DFT results

When a neutral Co-on-Pt antisite (site 1 of 5) in VCoPt14 [P4/mmm] (32-atom cell) is calculated with EV93, the near-Fermi-level density of states (DOS, window half-width ≈ 0.4 eV) is 1.179 states/eV per atom, the spin polarization P close to the Fermi level is -9.76 %, the net magnetic moment of the simulation cell (spin only) is 11.48 Bohr magnetons and the largest on-site spin moment is 2.193 Bohr magnetons.

When bismuth on the tantalum site (BiTa) in wolframite-type scandium tantalate [P2/c] (substituted fraction x = 1/4) is calculated with r²SCAN+D3(BJ)-ATM, the substitution energy E_sub is 8.1 eV.

We ran r²SCAN0 on neutral antisite arsenic on the phosphorus sublattice (AsP) (site 4 of 5) in Al₄AsIn₂P₅ [P3m1] (48-atom simulation cell) and found that its computed largest gap near EF is 2.952 eV and its computed energy gap between occupied and unoccupied states is 2.952 eV.

We ran DFT-r2SCAN on the (11-20) surface of RbK3Na2As2 [P3m1] (5.3 Å film) and found that its surface energy γ is 0.3 J m-2.

We ran DFT-HSE06 on Ge substituting for S in PtS [P42/mmc] (1 in 16) and found that its computed largest gap near EF is 0.582 eV, its computed energy gap between occupied and unoccupied states is 0.477 eV, its net magnetic moment of the simulation cell (spin only) is 2 Bohr magnetons and its largest on-site spin moment is 0.267 Bohr magnetons. Experiment gives undoped PtS (P42/mmc) an optical gap of 0.8 eV (300 K, direct).

When neutral antisite rhodium on the palladium sublattice (RhPd) (site 1 of 3) in Ca₄Pd₃Rh [P4/mmm] (32-atom simulation cell, with respect to the elemental phases) is calculated with PET-OMat-S (machine-learned potential), the formation energy is 0.9 eV.

When a (1 0 0)-oriented GaNb₆Pt surface [I4/mmm] (11.9 Å thick film) is calculated with SG4 (remark: doubtful: it includes the strain energy of another functional's geometry), the surface energy γ is 2.3 J m-2.

When P substituting for S in HfTaS2Se2 [C2/m] (1 in 12) is calculated with DFT (LDA) (remark: doubtful: it includes the strain energy of another functional's geometry), the substitution energy E_sub is 1.7 eV.

We ran optB86b-vdW on a (1 1 0)-oriented Al₃Pt₂Rh surface [P4/mmm] (10.3 Å thick film) (remark: doubtful: it includes the strain energy of another functional's geometry) and found that its surface energy γ is 1.6 J m-2.

When a neutral selenium vacancy defect (VSe) in CdSeTeZn [R3m] (28-atom simulation cell, with respect to the elemental phases) is calculated with DFT-HSE06, the formation energy is 2.9 eV.

When silicon on the phosphorus site (SiP) (site 2 of 3) in In₆N₂P₃Sb [Pm] (substituted fraction x = 1/6) is calculated with optB88-vdW, the near-Fermi-level density of states (DOS, window half-width ≈ 0.4 eV) is 0.199 states/eV per atom.

We ran DFT-HSE06 on a (0 0 1)-oriented InMgSr₃ surface [Cmcm] (5.8 Å thick film) and found that its work function is 2.7 eV.

We ran DFT-PBEsol on C₄CrNb₃ [Pm3̄m] and found that its total magnetic moment per atom is 0.2 μB per atom.

We ran GW (G₀W₀@PBEsol) on RbBrCl2 [R-3m] and found that its computed largest gap near EF is 4.906 eV and its computed energy gap between occupied and unoccupied states is 4.906 eV.

When a (0 0 1)-oriented AgMg₆Pt₅ surface [P2/m] (13.7 Å thick film) is calculated with DFT-HSE06, the computed band-gap energy is 0.0 eV.

When N₈Nb₃TaZr₄ [Amm2] is calculated with SOGGA, the near-Fermi-level density of states (DOS, window half-width ≈ 0.4 eV) is 0.396 states/eV per atom.

When phosphorus on the boron site (PB) in B₂Ta₃ [P4/mbm] (substituted fraction x = 1/12) is calculated with DFT (LDA) (remark: doubtful: it includes the strain energy of another functional's geometry), the substitution energy E_sub is -0.2 eV.

We ran DFT-PBEsol on iridium on the silicon site (IrSi) in CaF2-type cobalt disilicide (substituted fraction x = 1/32) and found that its near-Fermi-level density of states (DOS, window half-width ≈ 0.4 eV) is 0.365 states/eV per atom.

When Au₃Mg₈Rh [C2/m] is calculated with DFT-PBEsol, the V/N is 18 A^3/atom.

When thoreaulite (O₆SnTa₂) is calculated with DFT-r2SCAN, the cell parameter a is 17.26 Å, the length of lattice vector b is 4.871 Å and the unit-cell edge length c is 5.556 Å.

When nitrogen on the carbon site (NC) in a sheet of CNb₂Se₂ (substituted fraction x = 1/9) is calculated with SG4, the work function is 4.9 eV.

When the (001) surface of CdAs2 [P41212] (15.4 Å film) is calculated with DFT-HSE06, the ⟨dNN⟩ is 2.483 Å, the film thickness (nucleus to nucleus) is 13.43 Å and the minimum nearest-neighbour distance is 2.400 Å.

We ran DFT-PBEsol on a (1 0 1)-oriented GeHf₄Si surface [P4/mcc] (4.1 Å thick film) and found that its surface energy γ is 2.2 J m-2.

When YMoN3 [P21/m] is calculated with TASK, the direction-averaged hole mass mh (harmonic mean) is 0.754 m₀.